Simulation summary

Ga interstitial near the amorphous HfO₂/amorphous In₃GaZn₂O₈ interface, 0.0 Å into the amorphous In3GaZn2O8 from interface 2, bonded to 4 O at charge +3, bonded to 1 Ga + 3 O at charge +1 by TASK (remark: one site in one model; one charge is only metastable; includes a wider rearrangement of the stack; not converged with the cell's size; the same calculation in HSE06 missed its lab check) → Et − Ev (+3/+2), a-In₃GaZn₂O₈ 3.47 eV